crystal & symmetry & system & theory & result & experiment \\
\hline
anti-CdI2-type dititanium oxide & - & (0001) plane strained biaxially by -4.5%, remaining dimensions unchanged & SCAN & density of states N(E) averaged over approximately E$_F$ ± 0.2 eV 0.316 states/eV per atom & - \\
fluorite-type scandium dihydride & Fm$\bar{3}$m & - & DFT (LDA) & density of states N(E) averaged over approximately E$_F$ ± 0.2 eV 0.231 states/eV per atom; avg. Fermi velocity v$_F$ 5.674 10⁵ m/s & - \\
PbSeO3 & P21/m & -0.5% uniaxial strain along [100] & PBE0@PBE & calculated VBM–CBM gap 4.7 eV & unstrained PbSeO3 (P21/m): band gap = 3.17 eV \\
SnSi$_5$ & Imm2 & biaxially strained by -1% in the (001) plane & GFN1-xTB (tight binding) & energy relative to the unstrained structure 1.772 meV per atom; mean in-plane stress (negative in compression) -1.219 GPa & - \\
tetragonal KLiSnN2 & P-4m2, #115 & +0.5% biaxial strain in the (100) plane & GW (G0W0 from PBEsol) & calculated VBM–CBM gap 1.2 eV & - \\
Ga$_2$H$_3$P$_3$O$_9$ & P6$_3$/m & - & DFT (PBEsol) & electron effective mass 0.78 m0 & - \\
ordered CdSe$_{0.25}$Te$_{0.75}$ & Cm & - & HSE06@PBE & calculated direct band gap 1.139 eV & - \\
antifluorite magnesium plumbide & - & constrained to the Mg$_2$Sn lattice & PET-OMat-S (machine-learned potential) & bulk modulus B 46 GPa & unstrained Mg2Pb (Fm-3m): bulk modulus = 38.6 GPa \\
L11 NiCu & R-3m & - & revPBE & average volume per atom 12 A^3/atom & - \\
ordered In$_{0.5}$Sc$_{0.5}$N & P4/mmm & - & DFT (PBEsol) & elastic stiffness coefficient c$_{33}$ 310.6 GPa; elastic stiffness coefficient c$_{44}$ 129.1 GPa & - \\
Pb$_4$S$_2$SeTe & P3m1 & - & DFT (LDA) & formation energy -0.3 eV/atom & - \\
WMoN2 & P3m1 & - & PET-OMat-S (machine-learned potential) & formation energy -0.2 eV/atom & - \\
alpha-quartz germania & - & - & HSE06@PBE & calculated VBM–CBM gap 5.0 eV & band gap = 6.6 eV (hexagonal, quartz type) \\
ordered Zr$_{0.25}$Ti$_{0.75}$O$_2$ & P2/m & - & DFT (LDA) & formation energy -3.5 eV/atom & - \\
Ti$_4$CN$_3$ & R$\bar{3}$m & biaxially strained by +3% in the (0001) plane & DFT (PBEsol) & average volume per atom 10 A^3/atom & - \\
ordered SnS$_{1.25}$Se$_{0.75}$ & Cm & at 1 GPa & PBE+D3(BJ) & longest center-to-vertex distance in the Se coordination polyhedron 2.698 Å; ΔV/V$_0$ -3.132 % & - \\